{"formula": "cubic rocksalt (B1) Al0.75Sc0.25N with 2.08% yttrium substitution on the cation sublattice", "case": "unstressed, disorder represented by a single Al35Sc12YN48 quasirandom cell", "xc": "r²SCAN", "remark": "not checked against measurements", "a [Å]": 4.199}